[WC] RuKO3 (P21/c, no. 14) (remark: doubtful: it includes the strain energy of another functional's geometry): formation enthalpy = -1.3 eV atom⁻¹
[DFT-HSE06] SnAu3Sb2 (I4/mmm, no. 139), (100) slab, film 8.0 angstroms in thickness (remark: doubtful: it includes the strain energy of another functional's geometry): E_surf = 0.6 J/m^2